DFT results

Compound, Symmetry, System, Functional, Remark, Result
zinc-blende AlP, F-43m, O on P's site, DD-RSH-CAM, this method missed its lab check, transition level above valence band (+1/0) 1.84 eV; transition level below conduction band (+1/0) 0.65 eV; transition level above valence band (0/-1) 2.09 eV; transition level below conduction band (0/-1) 0.40 eV
tungsten vacancy in an isolated 2H-phase WSe2 monolayer stretched biaxially by 2%, -, -, r2SCAN+rVV10, such values missed their lab check, transition level above valence band (+1/0) -0.06 eV; transition level below conduction band (+1/0) 1.51 eV; transition level relative to the vacuum level (+1/0) -5.49 eV; transition level above valence band (0/-1) 0.92 eV; transition level below conduction band (0/-1) 0.53 eV; transition level relative to the vacuum level (0/-1) -4.52 eV
c-indium sesquioxide, -, "Zn_In defect, substitutional on Wyckoff letter d (multiplicity 24), surrounded by 6 oxygen atoms averaging 2.19 Å away", DD-RSH-CAM, the host's gap may be too wide; this method missed its lab check, transition level above valence band (+2/+1) 1.75 eV; transition level below conduction band (+2/+1) 1.92 eV; transition level above valence band (+1/-1) 2.01 eV; transition level below conduction band (+1/-1) 1.66 eV
β-trisilicon tetranitride, -, "Ir_i defect, net spin moment: 2 μB for charge +1, 1 μB for charge 0", DFT-r2SCAN, this method missed its lab check, transition level above valence band (+1/0) 2.46 eV; transition level below conduction band (+1/0) 2.53 eV
ZrO2, P42/nmc, Zn on Zr's site, G0W0 from r2SCAN + r2SCAN relaxation energies, the host's gap may be too narrow; the carriers probably lie mostly on the host's atoms; not converged with the cell's size; not checked against measurements, transition level above valence band (0/-2) 1.43 eV
Pt on Te's site in free-standing monolayer 2H-MoTe2, -, -, rev-vdW-DF2, such values missed their lab check, transition level above valence band (-1/-2) 1.75 eV; transition level below conduction band (-1/-2) -0.64 eV; transition level relative to the vacuum level (-1/-2) -3.33 eV
alpha-AlF3, R-3c, interstitial Ru, r2SCAN with HSE06 band edges, a lower state may be missing; less sure for a partly filled d or f shell; an unsure finite-size correction; the carriers may be the host's own; a charge may not be stable; the host's gap may be too narrow; the guest may have taken a host atom's site, transition level above valence band (+4/+3) 0.87 eV; transition level below conduction band (+4/+3) 9.65 eV
diamond cubic Si, Fd-3m, "vanadium (V, which isn't a vacancy) on Si's site, in its lowest form at each charge", DD-r2SCAN, the spin is unsure, transition level above valence band (0/-1) 0.22 eV; pressure coefficient of the transition level's height above the valence band (0/-1) 4 meV/GPa; pressure coefficient of the transition level's depth below the conduction band (0/-1) -21 meV/GPa